DFT results

hafnium zirconate (No. 2), Si_Zr, an ordered alloy
functional: HSE06
closest silicon–oxygen distance, charge state -1: 1.67 angstrom
Δr(Si) from the lattice site, q = -1: 0.59 angstrom
closest silicon–oxygen distance, charge state -2: 1.76 angstrom
Δr(Si) from the lattice site, q = -2: 0.48 angstrom

a free-standing (101) film of 8 cation layers cut from polar orthorhombic (Pca21) ZrO2, polar axis c, with 2 × (O replaced by 2 F) on each face per 37 Å² cell
functional: r²SCAN+rVV10
remark: not checked against measurements; it may have no barrier to the lower form; only metastable
interlayer spacing between cation layers 1 and 2 (numbered from the positively polarized surface): 1.519 angstrom
interlayer spacing between cation layers 2 and 3 (numbered from the positively polarized surface): 2.059 angstrom
interlayer spacing between cation layers 3 and 4 (numbered from the positively polarized surface): 1.776 angstrom
interlayer spacing between cation layers 4 and 5 (numbered from the positively polarized surface): 1.873 angstrom
interlayer spacing between cation layers 5 and 6 (numbered from the positively polarized surface): 1.825 angstrom
interlayer spacing between cation layers 6 and 7 (numbered from the positively polarized surface): 1.875 angstrom